Simulation summary

r2SCAN with HSE06 band edges run on Sc2Se3 (Fddd, No. 70), As_Se center, 32h site at (0.12, 0.37, 0.21), under the most favorable growth conditions for the defect (remark: further charges may be stable) finished: ΔEf(q = +3) with the Fermi energy at the VBM = 1.44 eV, ΔEf(q = +2) with the Fermi energy at the VBM = 1.52 eV, ΔEf(q = +1) with the Fermi energy at the VBM = 1.64 eV, ΔEf(q = 0) with the Fermi energy at the VBM = 1.37 eV, ΔEf(q = -1) with the Fermi energy at the VBM = 1.74 eV